The reaction O-H* + Ru(C6H6)(chd) → O-Ru(C6H6)(chd·H)* (Ru(C6H6)(chd) = (benzene)(1,3-cyclohexadiene)ruthenium) at a full inhibitor layer of bis(dimethylamino)dimethylsilane (bound by SiMe2(NMe2)2 + H* → SiC4H12N* + C2H7N; 2.1 per nm²), less one molecule per cell, on amorphous SiO2 with 4.1 OH per nm² (1.45 nm² cell, gas at 10 Pa) was studied in transition-state theory on ωB97M-V//r2SCAN+rVV10 (remark: not checked against measurements; from a constrained structure, not a true saddle; one patch of a glass that a learned potential made; the reference layer relaxed to a lower form; the slab has a lower form; with estimated vibrations), where its Arrhenius activation energy of the reaction from the adsorbed state (250 °C) equals 2.01 eV, its log10 of the rate constant of the reaction from the adsorbed state in s⁻¹ (250 °C) equals -6.8, its log10 of the reverse rate constant in s⁻¹ (250 °C) equals -1.3 and its log10 of the forward rate per site in s⁻¹, ignoring the reverse reaction (250 °C) equals -12.6.